Computed values

MS1 run on Na₂TlPO₄ (I4̄2m) (remark: doubtful) finished: directionally averaged hole effective mass (harmonic mean) = 0.888 m₀
rVV10 run on C6H3Cl2NO2 (P21/m) (remark: doubtful) finished: directionally averaged hole effective mass (harmonic mean) = 4.135 m₀
DFT-HSE06 run on LuAgMo₂O₈ (P3̄m1), 15 GPa (remark: doubtful) finished: directionally averaged hole effective mass (harmonic mean) = 3.712 m₀
DFT-PBEsol run on BaCaScNbO₆ (R3) (remark: doubtful) finished: directionally averaged hole effective mass (harmonic mean) = 3.353 m₀